DFT results

Within revTPSS, NaCa4AsO3 (space group P-6m2) is found to have a harmonic average of the effective mass of holes over crystal directions of 2.412 mₑ.
Within DFT (r2SCAN), Ba2SnZrO6 (space group P4/mmm) is found to have a C13 of 89.70 GPa, a C33 of 309.0 GPa, a C44 of 96.44 GPa, a ν (Hill average) of 0.241, a longitudinal acoustic velocity (polycrystalline average) of 6.664 km s⁻¹ and a polycrystalline transverse sound velocity of 3.895 km s⁻¹.